Computed values

| crystal | space group | system | method | remark | IP [eV] |
|---|---|---|---|---|---|
| yttrium carbide (Y4C3) | No. 220 | (110) surface, half a layer of C termination above C and Y, from the bulk band edges | HSE | - | 3.5 |
| barium lanthanum telluride (BaLa2Te4) | No. 63 | (001) surface, Te termination above La, from the bulk band edges | r²SCAN+rVV10 | - | 5.2 |
| MgSe | R3m | (10-14) surface, ending in Mg over Se, from the bulk band edges | r²SCAN+rVV10 | - | 6.8 |
| MgZnSe2 | Pmc21 | (010) surface, ending in ZnSe over MgSe, from the bulk band edges | r²SCAN+rVV10 | - | 6.5 |
| CaIn2HfO6 | R3 | (10-14) surface, ending in O over 2 O, from the bulk band edges | HSE | - | 7.8 |
| nickel gallium tin oxide (NiGa2SnO6) | No. 146 | (11-20) surface, O termination above O, O and NiGa2Sn, from the bulk band edges | HSE | - | 8.4 |
| sodium praseodymium osmium oxide (NaPr2OsO6) | No. 14 | (010) surface, O termination above O, from the bulk band edges | HSE | 4f levels left out | 5.9 |
| cesium thallium chloride (Cs3Tl2Cl9) | No. 167 | (10-11) surface, Cl (out of CsCl3) termination above CsCl2 (out of CsCl3) and Tl, from the bulk band edges | r²SCAN+rVV10 | - | 7.7 |
| silver oxide (Ag2O3) | No. 43 | (111) surface, O termination above AgO, from the bulk band edges | HSE | - | 7.9 |
| barium platinum oxide (Ba4PtO6) | No. 167 | (01-12) surface, half a layer of Ba termination above O, from the bulk band edges | HSE | The ionisation energy lies outside the usual range, so it may be wrong | 1.7 |
| strontium zinc vanadium oxide (SrZnV2O7) | No. 14 | (100) surface, O termination above O and SrZnVO2, from the bulk band edges | r²SCAN | - | 7.7 |
| lithiotantite (Ta3LiO8) | - | (10-1) surface, O termination above 2 O and O, from the bulk band edges | r²SCAN | - | 9.2 |
| Ba2GeSe2S2 | P21/m | (001) surface, ending in Ba over S, from the bulk band edges | r²SCAN+rVV10 | - | 4.4 |
| K3LaAs2O8 (001) surface | No. 4 | O (out of KAsO) termination above KAs (out of KAsO) and O, from the bulk band edges | HSE | - | 8.2 |
| calcium scandium oxide (CaSc2O4) | No. 62 | (100) surface, Ca termination above O, from the bulk band edges | r²SCAN | - | 4.8 |
| InAl3P4 | P-43m | (100) surface, ending in In (out of InAl) over 2 P, from the bulk band edges | HSE | - | 5.2 |
| Ga8As7P (100) surface | No. 216 | half a layer of Ga termination above As3P, from the bulk band edges | HSE | - | 5.0 |
| yttrium tungsten oxide (Y2WO6) | No. 19 | (001) surface, O termination above O, from the bulk band edges | HSE | - | 8.9 |
| Ba2TaMoO6 | Fm-3m | (100) surface, ending in TaMoO4 over Ba2O2, from the bulk band edges | r²SCAN+U | - | 4.3 |
| bismuth scandium sulfide (BiSc3S6) | No. 11 | (100) surface, S termination above Sc, S and S, from the bulk band edges | HSE | - | 5.9 |
| BaLaAgS3 | Cmcm | (130) surface, ending in Ag over BaS, from the bulk band edges | HSE | - | 4.9 |
| manganese indium fluoride (MnInF3) | No. 2 | (010) surface, 2 F termination above Mn, from the bulk band edges | HSE | - | 4.4 |
| silver gallium aluminum telluride (Ag2GaAlTe4) | No. 82 | (001) surface, half a layer of AgGa termination above 2 Te, from the bulk band edges | r²SCAN+rVV10 | - | 5.2 |
| manganese tin fluoride (MnSnF4) | No. 2 | (1-10) surface, half a layer of Sn2F2 termination above F, from the bulk band edges | HSE | - | 6.6 |
| MoSrSiO5 (11-1) surface | No. 15 | O termination above Mo, from the bulk band edges | r²SCAN+U | - | 3.9 |
| RbSn2Br5 | I4/mcm | (001) surface, ending in half a plane of Sn2Br over 2 Br, from the bulk band edges | r²SCAN+rVV10 | - | 6.1 |
| yttrium manganese chromium oxide (Y2MnCrO6) | No. 14 | (010) surface, 2 O termination above Y, pattern: 2 of 2 that end so, from the bulk band edges | HSE | - | 6.0 |
| strontium copper oxide (Sr3Cu2O5) | No. 71 | (112) surface, O termination above Cu, from the bulk band edges | r²SCAN | - | 4.9 |
| C24H28Nd2O26 (110) surface | No. 2 | O (out of 4 O) termination above 3 H (out of CH4O), CHO (out of CH4O), 3 O (out of 4 O) and H, from the bulk band edges | HSE | 4f levels left out | 5.7 |
| SnBe2GeP4 (101) surface | No. 82 | Be termination above P, from the bulk band edges | HSE | - | 5.5 |
| Cd2MgSe2S (100) surface | No. 36 | CdSe termination above MgS, from the bulk band edges | HSE | - | 6.8 |
| WMo3Se8 | P-6m2 | (0001) surface, ending in Se over Mo, Se, Se, Mo, Se, Se and W, from the bulk band edges | r²SCAN+rVV10 | - | 5.2 |